DFT results

| Compound | Symmetry | System | Functional | Remark | Result |
|---|---|---|---|---|---|
| germanium | - | O on a lattice site, total magnetization (μB): 0 for q = 0, 1 for q = -1 | r2SCAN meta-GGA | it has rearranged away from the named sites; depends on the cell's size; such barriers missed their lab check, and real ones can be far lower | Marcus capture barrier (electron capture at charge 0) 0.20 eV; Marcus capture barrier (hole capture at charge -1) 0.03 eV |
| free pair of neutral calcium and palladium atoms | - | lowest state found, E(AB) − E(A) − E(B) | scalar-relativistic LDA | not checked against measurements | interaction energy (1.2 Å apart) 42.15 eV; interaction energy (1.3 Å apart) 25.05 eV; interaction energy (1.4 Å apart) 14.07 eV; interaction energy (1.5 Å apart) 7.088 eV; interaction energy (1.6 Å apart) 2.715 eV; interaction energy (1.8 Å apart) -1.622 eV |
| adsorbed layer of NH on Al-terminated RuAl(100) | - | lateral cell area: 1.07 nm² | optB88-vdW//rev-vdW-DF2 | not checked against measurements | mean formation energy per adsorbate (0.9 per nm², against NH3(g) and H2(g)) -0.34 eV; mean formation energy per adsorbate (3.7 per nm², against NH3(g) and H2(g)) -0.53 eV; mean formation energy per adsorbate (5.6 per nm², against NH3(g) and H2(g)) -0.55 eV; mean formation energy per adsorbate (7.4 per nm², against NH3(g) and H2(g)) -0.50 eV; mean formation energy per adsorbate (9.3 per nm², against NH3(g) and H2(g)) -0.48 eV; mean formation energy per adsorbate (11.2 per nm², against NH3(g) and H2(g)) -0.49 eV |
| LaPd2Si2 | I4/mmm | r2SCAN structure | r2SCAN + SOC | - | ballistic conductance per area (across the (001) plane) 0.726 ×10¹⁵ S/m²; ballistic conductance per area (across the (100) plane) 0.519 ×10¹⁵ S/m²; ballistic conductance per area (across the (110) plane) 0.511 ×10¹⁵ S/m²; ballistic conductance per area (across the (101) plane) 0.579 ×10¹⁵ S/m²; ballistic conductance per area (across the (111) plane) 0.542 ×10¹⁵ S/m² |
| a-Si3N4 with 4.3 NH2/nm² and 4.3 NH/nm² | - | reaction [CHO2]* + Ru(EtCp)2 → EtCp* + [CHO2]Ru(EtCp) (Ru(EtCp)2 = bis(ethylcyclopentadienyl)ruthenium) at a full inhibitor layer of HCOOH (bound by HCOOH + NH2* → CHO2* + NH3; 4.3 per nm²), less one molecule per cell,, slab cell with a surface area of 1.16 nm² | HSE06-D3(BJ)//r2SCAN+rVV10 | not checked against measurements; its edge-sharing tetrahedra may be unusually reactive; one patch of a glass that a learned potential made; the slab has a lower form | reaction energy (from the separated reactants to the adsorbed products) 2.28 eV; reaction energy (from the separated reactants to the separated products) 2.64 eV |
| gas-phase ion-pair formation e⁻ + SiMe(NHMe) → SiMe⁻ + NHMe⁺ (rearranged) + e⁻ | - | - | ωB97M-V//ωB97X-D3(BJ) | not checked against measurements | thermochemical threshold energy at 0 K 9.59 eV |
| cobalt disilicide | Fm-3m | migration of the Al interstitial | PBEsol on r2SCAN geometries | not checked against measurements | migration barrier (in all three dimensions) 2.84 eV; solution energy at the highest saddle (against bulk Al) 3.82 eV |
| Hf(NH2)Cl4 adsorbate on the Hf/N-terminated HfN(100) facet | - | - | RPBE//rev-vdW-DF2 | the same calculation in rev-vdW-DF2 missed its lab check; the program warned about an electronic state | formation energy (against Hf(s), HCl(g), NH3(g) and H2(g)) -9.22 eV |
| hexagonal Pd2Ge | - | crystal structure from r2SCAN | PBEsol + Boltzmann transport with a constant mean free path | the same calculation in r2SCAN missed its lab check; the mean Hall coefficient's sign depends on the scattering that is assumed | ordinary weak-field Hall coefficient at 295 K (negative if electron-like) (field along a) 4.90 ×10⁻¹⁰ m³/C; ordinary weak-field Hall coefficient at 295 K (negative if electron-like) (field along c) -3.10 ×10⁻¹⁰ m³/C; ordinary weak-field Hall coefficient at 295 K (negative if electron-like) (averaged over directions) 2.23 ×10⁻¹⁰ m³/C |
| C interstitial at the asymmetric Σ75 (3 -4 0)/(2 -11 10) grain boundary in bcc Mo (52.2°) | - | site no. 1 of 140 in order of increasing energy from a machine-learning potential, 0.67 solutes per nm² | LAK + Landauer transport | the same calculation in r2SCAN missed its lab check on pure metals' clean boundaries | specific resistance added to the clean boundary's 0.025 fΩ m²; specific resistance 1.02 fΩ m²; mean electron reflection probability (incident from the (3 -4 0) grain) 54.1 %; mean electron reflection probability (incident from the (2 -11 10) grain) 53.4 %; Landauer conductance per area 0.5253 ×10¹⁵ S/m² |
| gas-phase oxidative addition Rh(Me-amd)(CO) + Si2H6 → Rh(Me-amd)(SiH3)2(CO) | - | Me-amd: N,N'-dimethylacetamidinate | r2SCAN-D4//ωB97X-D3(BJ) | the same calculation in ωB97M-V missed its lab check on transition metals' reaction enthalpies; the bond is only partly broken in the product | reaction enthalpy at 298 K -227.2 kJ/mol |
| cubic dysprosia | - | Si incorporated on the Dy sublattice, Wyckoff 24d, CN = 6 (O), d_avg = 2.28 Å | HSE06 hybrid DFT | this method missed its lab check on levels | zero phonon line (hole capture at charge 0) 4.85 eV; relaxation energy (hole capture at charge 0) 0.96 eV; mean phonon energy (hole capture at charge 0) 51 meV; lower bound on the Huang Rhys factor (hole capture at charge 0) 18.9; classical barrier to nonradiative capture (hole capture at charge 0) 3.93 eV; emission peak if radiative (hole capture at charge 0) 3.89 eV |